Simulation summary

Cd$_{2}$Hg$_{2}$SeTe$_{3}$ (space group R3m, rhombohedral), neutral Vac$_{\mathrm{Cd}}$ (next to 4 Te), 32-site supercell, all Δμ = 0 relative to the elemental phases by r²SCAN → formation energy 2.58 eV
lithium calcium silicate (space group I$\bar{4}$2m, tetragonal), neutral Vac$_{\mathrm{Ca}}$, 32-site supercell, all Δμ = 0 relative to the elemental phases by rSCAN (remark: doubtful: it includes the strain energy of another functional's geometry) → formation energy 10.01 eV
BaZnBO$_{3}$F (space group P$\bar{6}$, hexagonal), neutral Vac$_{\mathrm{O}}$, 28-site supercell, all Δμ = 0 relative to the elemental phases by PBE → formation energy 5.22 eV
ordered Sn$_{0.375}$Ge$_{0.625}$ (space group P$\bar{4}$3m, cubic), neutral Vac$_{\mathrm{Sn}}$, Ge-rich environment, 32 atoms per supercell by optB88-vdW (remark: doubtful: it includes the strain energy of another functional's geometry) → formation energy 1.36 eV
Sn$_{2}$Ge$_{2}$SSe$_{3}$ (space group R3m, rhombohedral), neutral S$_{\mathrm{Sn}}$ (next to 3 Se), 32-site supercell, all Δμ = 0 relative to the elemental phases by TPSS (remark: doubtful: it includes the strain energy of another functional's geometry) → formation energy 2.02 eV
Sc$_{2}$InGaO$_{6}$ (space group R3, rhombohedral), neutral Vac$_{\mathrm{Sc}}$ (site 2 of 2), 40-site supercell, all Δμ = 0 relative to the elemental phases by PBEsol → formation energy 13.49 eV
Sn$_{2}$S$_{2}$SeTe (space group P3m1, trigonal), neutral H$_{\mathrm{i}}$, 36-site supercell, all Δμ = 0 relative to the elemental phases by r2SCAN+rVV10 → formation energy 0.40 eV
Mg$_{2}$SiGeO$_{6}$ (space group Cm, monoclinic), neutral Vac$_{\mathrm{O}}$ (next to 2 Ge, 1 Mg and 1 Si), 30-site supercell, all Δμ = 0 relative to the elemental phases by PBE → formation energy 3.87 eV